[r2SCAN] Fe7Ni (#166), neutral Fe-site vacancy (site 2 of 4), 32-atom cell: mean outward NN displacement Δr around the defect = -0.094 angstrom, maximum displacement of a host atom from its unrelaxed position = 0.107 angstrom